Simulation summary

amorphous Ga-Zn-O with Ga:Zn = 5:1, Ga atom (neighbours O at 1.83, 1.85 and 1.87 Å; H at 1.61 Å; nearest metal Ga at 3.09 Å; 1.61 Å from the defect) at an O vacancy holding one H (charge 0; as H on metal; the missing O was bonded to 3 Ga; nearest metals Ga at 2.0 Å, Ga at 2.0 Å, Ga at 2.1 Å, Ga at 3.2 Å and Ga at 3.4 Å); HSE06 on r2SCAN geometries (remark: not checked against measurements; a learned potential made the glass; it may ionize in a larger cell; this method's Ga and In couplings were 30 to 70% too small in two measured radicals; the isotropic part lacks core polarization; this form is never the stable one in HSE06); ⁶⁹Ga isotropic hyperfine coupling constant: 243 MHz; gallium-69 principal hyperfine value of least magnitude: 234 MHz; principal ⁶⁹Ga hyperfine coupling constant of intermediate magnitude: 235 MHz; largest-magnitude principal value of the ⁶⁹Ga hyperfine tensor: 262 MHz
low-density amorphous InGaZnO4 (5.24 g/cm³), Ga atom (neighbours O at 1.84, 1.85 and 1.85 Å; H at 1.67 Å; nearest metal Zn at 2.86 Å; 1.67 Å from the defect) at an O vacancy holding one H (charge 0; as H on metal; the missing O was bonded to 2 Ga and 1 Zn; nearest metals Ga at 2.1 Å, Ga at 2.5 Å, Zn at 2.7 Å, Ga at 3.4 Å and In at 3.4 Å); r²SCAN (remark: not checked against measurements; a learned potential made the glass; this method's Ga and In couplings were 30 to 70% too small in two measured radicals; the isotropic part lacks core polarization; this form is never the stable one in HSE06); ⁶⁹Ga isotropic hyperfine coupling constant: 320 MHz; gallium-69 principal hyperfine value of least magnitude: 304 MHz; principal ⁶⁹Ga hyperfine coupling constant of intermediate magnitude: 305 MHz; largest-magnitude principal value of the ⁶⁹Ga hyperfine tensor: 350 MHz
amorphous In-Ga-Zn oxide (In:Ga:Zn = 3:1:1), metal with the most spin at an O vacancy holding one H (charge 0; with one electron trapped on metals); HSE06 on r2SCAN geometries (remark: not checked against measurements; a learned potential made the glass; this method's Ga and In couplings were 30 to 70% too small in two measured radicals; the isotropic part lacks core polarization; such forms are almost never the stable ones; most sites may ionize in a larger cell; some sites aren't minima in HSE06; some sites have a separate and much higher structure than the next lower charge's); average Fermi contact coupling A_iso of ⁶⁹Ga over the 4 sites where that is Ga: 2773 MHz; lowest isotropic hyperfine constant a_iso for ⁶⁹Ga of 4 sites where that is Ga: 1151 MHz; highest isotropic hyperfine constant a_iso for ⁶⁹Ga of 4 sites where that is Ga: 3766 MHz; scatter (1σ) of the isotropic ⁶⁹Ga hyperfine coupling over 4 sites where that is Ga: 1217 MHz
amorphous oxide with a metal composition of In:Ga:Zn = 2:1:1, Ga atom (neighbours O at 1.80, 1.90 and 1.98 Å; nearest metal In at 2.99 Å; 1.69 Å from the defect) with the most spin in its sphere at an O vacancy with one H 3.4 Å away (charge 0; as H on metal; the missing O was bonded to 3 In and 1 Zn; the metals nearest to the vacant site are Ga at 1.7 Å, In at 1.8 Å, In at 2.3 Å, Zn at 2.9 Å and In at 3.6 Å); r²SCAN (remark: not checked against measurements; a learned potential made the glass; this method's Ga and In couplings were 30 to 70% too small in two measured radicals; the isotropic part lacks core polarization; this form is never the stable one in HSE06); ⁶⁹Ga isotropic hyperfine coupling constant: 2330 MHz; gallium-69 principal hyperfine value of least magnitude: 2262 MHz; principal ⁶⁹Ga hyperfine coupling constant of intermediate magnitude: 2265 MHz; largest-magnitude principal value of the ⁶⁹Ga hyperfine tensor: 2462 MHz
amorphous Ga-Zn oxide (Ga:Zn = 1:1), Ga atom (neighbours O at 1.84, 1.84, 1.85 and 1.95 Å; H at 1.96 Å; nearest metal Zn at 2.84 Å; 1.96 Å from the defect) at an O vacancy with one H 2.5 Å away (charge 0; as H on metal; the missing O was bonded to 1 Ga and 2 Zn; the metals nearest to the vacant site are Ga at 1.6 Å, Zn at 1.7 Å, Zn at 2.3 Å, Ga at 3.2 Å and Ga at 3.4 Å); r²SCAN (remark: not checked against measurements; a learned potential made the glass; this method's Ga and In couplings were 30 to 70% too small in two measured radicals; the isotropic part lacks core polarization; this form is never the stable one in HSE06); ⁶⁹Ga isotropic hyperfine coupling constant: -20.8 MHz; gallium-69 principal hyperfine value of least magnitude: -16.4 MHz; principal ⁶⁹Ga hyperfine coupling constant of intermediate magnitude: -22.6 MHz; largest-magnitude principal value of the ⁶⁹Ga hyperfine tensor: -23.5 MHz
amorphous Ga-Zn oxide (Ga:Zn = 1:2), Ga atom (neighbours O at 1.82, 1.83 and 1.86 Å; nearest metal Zn at 2.98 Å; 1.74 Å from the defect) with the most spin in its sphere at an O vacancy (charge +1; the missing O was bonded to 3 Ga and 1 Zn; nearest metals Ga at 1.7 Å, Ga at 1.9 Å, Ga at 2.3 Å, Zn at 2.4 Å and Ga at 3.1 Å); LAK on r2SCAN geometries (remark: not checked against measurements; a learned potential made the glass; the isotropic part lacks core polarization; this form is never the stable one in HSE06); ⁶⁹Ga isotropic hyperfine coupling constant: 788 MHz; gallium-69 principal hyperfine value of least magnitude: 730 MHz; principal ⁶⁹Ga hyperfine coupling constant of intermediate magnitude: 732 MHz; largest-magnitude principal value of the ⁶⁹Ga hyperfine tensor: 902 MHz
amorphous In-Ga-Zn oxide (In:Ga:Zn = 4:1:1), Ga atom (neighbours O at 1.82 and 1.83 Å; H at 1.72 Å; nearest metal In at 3.02 Å; 1.72 Å from the defect) with the most spin in its sphere at an O vacancy holding one H (charge 0; as H on metal; the missing O was bonded to 3 In; nearest metals Ga at 2.0 Å, In at 2.3 Å, In at 2.3 Å, In at 2.6 Å and In at 3.7 Å); HSE06 on r2SCAN geometries (remark: not checked against measurements; a learned potential made the glass; the structure isn't a minimum in HSE06; it may ionize in a larger cell; this method's Ga and In couplings were 30 to 70% too small in two measured radicals; the isotropic part lacks core polarization; this form is never the stable one in HSE06); ⁶⁹Ga isotropic hyperfine coupling constant: 2098 MHz; gallium-69 principal hyperfine value of least magnitude: 2021 MHz; principal ⁶⁹Ga hyperfine coupling constant of intermediate magnitude: 2027 MHz; largest-magnitude principal value of the ⁶⁹Ga hyperfine tensor: 2246 MHz
amorphous In-Ga-O with In:Ga = 1:5, Ga atom (neighbours O at 1.84, 1.84, 1.85 and 1.87 Å; nearest metal Ga at 3.06 Å; 4.77 Å from the defect) at an O vacancy with one H 3.1 Å away (charge 0; as a hydroxyl; the missing O was bonded to 1 In and 2 Ga; the metals nearest to the vacant site are Ga at 1.5 Å, Ga at 1.5 Å, Ga at 3.0 Å, In at 3.0 Å and In at 3.4 Å); r²SCAN (remark: not checked against measurements; a learned potential made the glass; this method's Ga and In couplings were 30 to 70% too small in two measured radicals; the isotropic part lacks core polarization; this form is never the stable one in HSE06); ⁶⁹Ga isotropic hyperfine coupling constant: 146 MHz; gallium-69 principal hyperfine value of least magnitude: 143 MHz; principal ⁶⁹Ga hyperfine coupling constant of intermediate magnitude: 144 MHz; largest-magnitude principal value of the ⁶⁹Ga hyperfine tensor: 151 MHz